At the r2SCAN level, a (0 1 0) slab of MoBiO₄ (Cmcm) (top layer a half layer of O, then MoO) shows an average surface stress (fxx + fyy)/2 (positive in tension) of -2.3 N/m.
At the r2SCAN+rVV10 level, Ta2PdSe4S2 (C2/m) shows a minimum palladium–sulfur bond distance d_min of 2.33 Å, a minimum palladium–selenium bond distance d_min of 2.46 Å, a minimum tantalum–sulfur bond distance d_min of 2.47 Å and a minimum tantalum–selenium bond distance d_min of 2.61 Å.
According to r2SCAN, a (0 0 1) slab of Fe₇Si (I4/mmm) (top layer 2 Fe, then 2 Fe and 2 Fe) has a work function of 3.7 eV.
According to r2SCAN+rVV10, NpBr₂F (R3m) has an E_above_hull of 0.0 meV per atom, a cohesive energy per atom of 4.91 eV atom⁻¹, a mass density of 6.66 g cm⁻³ and an E_form (SOC) of -2.650 eV atom⁻¹.
According to r2SCAN, the (111) surface of BiCuO2 (C2/m) (ending in O over O and Bi2Cu2) has a vertical relaxation of surface oxygen (negative towards the centre of the slab) of -0.93 Å.
At the r2SCAN level, a (0 1 0) slab of X1-La₂SiO₅ (top layer O, then La) shows an offset of occupied surface levels above the VB edge of 0.22 eV, an E_CBM − ESS (lowest unoccupied surface state) of 0.32 eV and an average surface stress (fxx + fyy)/2 (positive in tension) of -0.7 N/m.
At the r2SCAN+rVV10 level, TlCl₃ (C2/m) shows a theoretical bandgap in the monolayer limit of 3.01 eV and a theoretical monolayer band gap with spin-orbit coupling of 3.00 eV.
According to r2SCAN, the (100) surface of BaGa2O3S (Imm2) (ending in Ga2S over 2 O, from the bulk band edges) has a conduction band minimum below the vacuum level of 3.2 eV.
At the r2SCAN+rVV10 level, GaAsS₄ (P2₁/c) shows an interlayer d-spacing of the bulk of 6.06 Å and a shortest interlayer contact of 3.41 Å.
According to HSE06, a random substitutional alloy of Mg₀.₇₅Zn₀.₂₅SiP₂ (I4̄2d) has an energy gap Eg from the VBM to the CB valley at k ≈ (0.1, 0, 1) of 2.37 eV.
According to r2SCAN, migration of the Au interstitial in MgO (Fm3̄m) (rock-salt, 1+ charge state) has a barrier to long-range migration in three dimensions of 0.41 eV.
At the r2SCAN with HSE06 band edges level, a H interstitial defect in Ga₄BaO₇ (Pmn2₁) (Δμ at the growth limit of lowest defect ΔHf) shows a defect formation energy E^f for a mid-gap Fermi level of -0.17 eV.
According to r2SCAN, a (0 0 1) slab of InPd₂Sr₂ (C2/c) (top layer a half layer of In, then Sr) has a work function of 2.9 eV.
At the r2SCAN level, a random alloy of Ta5Ge2.25Ga0.75 (I4/mcm) shows a volume per atom of 16 A^3/atom.
According to r2SCAN with HSE06 band edges, Cl on O's site in tetragonal SrSnO3 (I4/mcm) (site 4a at 0 0 0.25) has a (+/0) level relative to the valence band maximum of 3.46 eV and a donor ionization energy (+/0) of 0.01 eV.
According to r2SCAN+rVV10 with HSE06 band edges, a N dopant on a Te site in Be₂MgTe₃ (Cc) (crystallographic site 4a located at 0.36, 0.4, 0.1) has an acceptor ionization energy (0/−) of 0.09 eV and a (0/−) level's depth below the conduction band minimum of 2.67 eV.
According to r2SCAN with HSE06 band edges, a H interstitial defect in V₂CaO₆ (C2/m) has an emission FWHM at 300 K for hole capture in charge state 0 of 0.69 eV.
According to r2SCAN+rVV10 with HSE06 band edges, an In antisite on the Cd site in In₂CdGeAs₄ (I4̄2m) (Δμ at the growth limit of lowest defect ΔHf) has a defect formation energy E^f for a mid-gap Fermi level of -0.01 eV.
At the HSE06 level, a (1 0 1̄) slab of KHTeOF₄ (P2₁) (top layer a half layer of F, then a half layer of F and Te, from the bulk band edges) shows a VBM depth below vacuum of 8.4 eV.
At the r2SCAN level, a dilute Co dopant in AlZr₃C₂ MAX phase (P6₃/mmc) (remark: it replaces Al; with a chemical potential of -0.73 eV for the replaced atom) shows an enthalpy of solution from the pure element of 1.11 eV.
At the r2SCAN with HSE06 band edges level, Nd on Rb's site in RbNdMo2O8 (Pbcn) shows a zero-phonon line for hole capture in charge state +1 of 4.28 eV, a reorganisation energy λ for hole capture by a centre of charge +1 of 0.57 eV, a ⟨ħω⟩ (h⁺ capture, initial q = +1) of 76 meV, a lower bound on the Huang–Rhys factor S for hole capture in charge state +1 of 7.6, a classical activation energy for non-radiative capture of a hole by the defect with charge +1 of 6.00 eV and a photoluminescence peak energy for radiative recombination of a valence-band hole with the defect in charge state +1 of 3.71 eV.
At the r2SCAN level, a (1 1 0) slab of Pd₅Ba₂Ge₄ (Cmce) (top layer Pd, then Ge and Ba) shows a vertical relaxation of surface palladium (negative towards the centre of the slab) of -0.48 Å.
At the r2SCAN level, a (1 0 2) slab of BiGd₃O₇ (P1̄) (top layer 3 O, then 3 O and O) shows a surface energy of 0.9 J/m2.
At the HSE06 level, a complex of Pt at a substitutional site and a H interstitial defect in diamond cubic Si (Fd3̄m) (remark: another spin is within 0.1 eV) shows a total magnetic moment in charge state -1 of 0 Bohr magnetons.